First-principles data

crystal; space group; case; theory; remark; result
epsilon-indium sulfide; -; temperature: 300; hybrid DFT (HSE06); -; "largest principal value of the lattice thermal conductivity tensor at 300 K (HSE06, phonon BTE) 3.98 W m⁻¹ K⁻¹; isotopically pure mean κ_L at 300 K (HSE06, BTE) 3.42 W m⁻¹ K⁻¹; Γ_4ph/Γ_total of heat-carrying modes (300 K, BTE, HSE06) 8.1 %; phonon mean free path at which the normalized cumulative κ_L reaches 0.5 (BTE with HSE06, T = 300 K) 50.2 nm; a-axis lattice thermal conductivity at 300 K (BTE, HSE06) 3.14 W m⁻¹ K⁻¹; κ_L along b at 300 K (BTE, HSE06) 3.14 W m⁻¹ K⁻¹"
FeO6SrTe; No. 5; temperature: 300; hybrid DFT (HSE06); without scattering by spins; "largest principal value of the lattice thermal conductivity tensor at 300 K (HSE06, phonon BTE) 7.46 W m⁻¹ K⁻¹; isotopically pure mean κ_L at 300 K (HSE06, BTE) 6.29 W m⁻¹ K⁻¹; a-axis lattice thermal conductivity at 300 K (BTE, HSE06) 7.36 W m⁻¹ K⁻¹; κ_L along b at 300 K (BTE, HSE06) 7.46 W m⁻¹ K⁻¹; κ_L,c (300 K, BTE, HSE06) 3.90 W m⁻¹ K⁻¹"
Cu2CdGeSeS3; Cm; temperature: 300; hybrid DFT (HSE06); -; "largest principal value of the lattice thermal conductivity tensor at 300 K (HSE06, phonon BTE) 4.91 W m⁻¹ K⁻¹; isotopically pure mean κ_L at 300 K (HSE06, BTE) 4.45 W m⁻¹ K⁻¹; Γ_4ph/Γ_total of heat-carrying modes (300 K, BTE, HSE06) 15.3 %; phonon mean free path at which the normalized cumulative κ_L reaches 0.5 (BTE with HSE06, T = 300 K) 130.1 nm; a-axis lattice thermal conductivity at 300 K (BTE, HSE06) 4.91 W m⁻¹ K⁻¹; κ_L along b at 300 K (BTE, HSE06) 4.58 W m⁻¹ K⁻¹"
ordered CuGa0.5Al0.5O2; No. 164; -; hybrid DFT (HSE06); -; largest principal value of the lattice thermal conductivity tensor at 300 K (HSE06, phonon BTE) 51.96 W m⁻¹ K⁻¹
In2WO6; P42/mnm; -; hybrid DFT (HSE06); -; largest principal value of the lattice thermal conductivity tensor at 300 K (HSE06, phonon BTE) 10.38 W m⁻¹ K⁻¹
CuInSeS; I212121; temperature: 300; hybrid DFT (HSE06); -; "largest principal value of the lattice thermal conductivity tensor at 300 K (HSE06, phonon BTE) 5.90 W m⁻¹ K⁻¹; isotopically pure mean κ_L at 300 K (HSE06, BTE) 5.74 W m⁻¹ K⁻¹; Γ_4ph/Γ_total of heat-carrying modes (300 K, BTE, HSE06) 16.6 %; phonon mean free path at which the normalized cumulative κ_L reaches 0.5 (BTE with HSE06, T = 300 K) 198.5 nm; a-axis lattice thermal conductivity at 300 K (BTE, HSE06) 5.90 W m⁻¹ K⁻¹; κ_L along b at 300 K (BTE, HSE06) 5.52 W m⁻¹ K⁻¹"
HgK2Se2; No. 139; -; hybrid DFT (HSE06); -; largest principal value of the lattice thermal conductivity tensor at 300 K (HSE06, phonon BTE) 1.30 W m⁻¹ K⁻¹
ordered Mg0.25Zn0.75O; No. 160; -; hybrid DFT (HSE06); -; largest principal value of the lattice thermal conductivity tensor at 300 K (HSE06, phonon BTE) 40.88 W m⁻¹ K⁻¹
BaN2Zr; No. 129; -; hybrid DFT (HSE06); -; largest principal value of the lattice thermal conductivity tensor at 300 K (HSE06, phonon BTE) 5.67 W m⁻¹ K⁻¹
GaGe2Sb; No. 122; temperature: 300; hybrid DFT (HSE06); k-mesh untested; "largest principal value of the lattice thermal conductivity tensor at 300 K (HSE06, phonon BTE) 22.83 W m⁻¹ K⁻¹; isotopically pure mean κ_L at 300 K (HSE06, BTE) 23.09 W m⁻¹ K⁻¹; a-axis lattice thermal conductivity at 300 K (BTE, HSE06) 22.83 W m⁻¹ K⁻¹; κ_L along b at 300 K (BTE, HSE06) 22.83 W m⁻¹ K⁻¹; κ_L,c (300 K, BTE, HSE06) 20.81 W m⁻¹ K⁻¹"
CrFeMgO4; No. 74; temperature: 300; hybrid DFT (HSE06); without scattering by spins; "largest principal value of the lattice thermal conductivity tensor at 300 K (HSE06, phonon BTE) 32.36 W m⁻¹ K⁻¹; isotopically pure mean κ_L at 300 K (HSE06, BTE) 31.07 W m⁻¹ K⁻¹; a-axis lattice thermal conductivity at 300 K (BTE, HSE06) 29.88 W m⁻¹ K⁻¹; κ_L along b at 300 K (BTE, HSE06) 32.36 W m⁻¹ K⁻¹; κ_L,c (300 K, BTE, HSE06) 30.17 W m⁻¹ K⁻¹"
Na8SnO6; P63cm; temperature: 300; hybrid DFT (HSE06); -; "largest principal value of the lattice thermal conductivity tensor at 300 K (HSE06, phonon BTE) 2.95 W m⁻¹ K⁻¹; isotopically pure mean κ_L at 300 K (HSE06, BTE) 2.92 W m⁻¹ K⁻¹; Γ_4ph/Γ_total of heat-carrying modes (300 K, BTE, HSE06) 6.9 %; phonon mean free path at which the normalized cumulative κ_L reaches 0.5 (BTE with HSE06, T = 300 K) 32.9 nm; a-axis lattice thermal conductivity at 300 K (BTE, HSE06) 2.95 W m⁻¹ K⁻¹; κ_L along b at 300 K (BTE, HSE06) 2.95 W m⁻¹ K⁻¹"
K3Tb(PO4)2; P21/m; -; hybrid DFT (HSE06); -; largest principal value of the lattice thermal conductivity tensor at 300 K (HSE06, phonon BTE) 1.31 W m⁻¹ K⁻¹
Ba2Cu2ThS5; C2/m; -; hybrid DFT (HSE06); -; "largest principal value of the lattice thermal conductivity tensor at 300 K (HSE06, phonon BTE) 2.03 W m⁻¹ K⁻¹; HSE06 lattice thermal conductivity for 50 nm grains normalized to the bulk value at 300 K 69.5 %"
MgS3Zn2; No. 36; -; hybrid DFT (HSE06); -; largest principal value of the lattice thermal conductivity tensor at 300 K (HSE06, phonon BTE) 16.71 W m⁻¹ K⁻¹
O4PbZn2; No. 74; -; hybrid DFT (HSE06); -; largest principal value of the lattice thermal conductivity tensor at 300 K (HSE06, phonon BTE) 8.92 W m⁻¹ K⁻¹